CaLaPd (#63) by optB86b-vdW -> density of states N(E) averaged over approximately E_F ± 0.2 eV 0.885 states/eV per atom
Ta2TiSi2C5 (P3m1) by HSE06 -> density of states N(E) averaged over approximately E_F ± 0.2 eV 0.166 states/eV per atom
Zr2Fe2Al (#71), +1.5% uniaxial strain parallel to [100] by r2SCAN -> density of states N(E) averaged over approximately E_F ± 0.2 eV 0.638 states/eV per atom, ΔE vs. the undeformed cell 1.429 meV atom⁻¹, uniaxial normal stress (compression negative) 2.035 GPa
Mg2Sc2Cu4B (#139) by PBEsol -> density of states N(E) averaged over approximately E_F ± 0.2 eV 0.549 states/eV per atom
Ta2Si (I4/mcm), -2.4% biaxial strain in the (110) plane by OFR2 -> density of states N(E) averaged over approximately E_F ± 0.2 eV 0.521 states/eV per atom, ΔE vs. the undeformed cell 26.78 meV atom⁻¹, ⟨σ_∥⟩ (tension positive) -11.62 GPa
InGa3N3As (#156), cell parameters taken from InAl3N3As by HSE06 -> density of states N(E) averaged over approximately E_F ± 0.2 eV 0.058 states/eV per atom
WNbCSn (#164) by r2SCAN -> density of states N(E) averaged over approximately E_F ± 0.2 eV 0.538 states/eV per atom
A15 V3Ir, +1.5% uniaxial strain parallel to [001] by r2SCAN -> density of states N(E) averaged over approximately E_F ± 0.2 eV 0.521 states/eV per atom, ΔE vs. the undeformed cell 3.926 meV atom⁻¹, uniaxial normal stress (compression negative) 6.141 GPa